Computed values

Ca$_4$N$_2$HCl in R-3m, at the lattice parameters of Sr$_4$N$_2$HCl by GW (G0W0 from r²SCAN) -> theoretical minimum direct energy gap 3.295 eV